Calculations on an interface-adjacent O vacancy for o-Hf0.5Zr0.5O2(100) on a-SiO2 (site 4.5 Å inside orthorhombic Hf0.5Zr0.5O2, counted from interface 2, coordinated to 1 Hf and 2 Zr) with DFT-HSE06 (remark: one site in one model) yield a net spin moment (charge state -2) of 0.00 μB and a shortest distance across the vacancy, Hf-Zr (charge state -2) of 3.27 Å.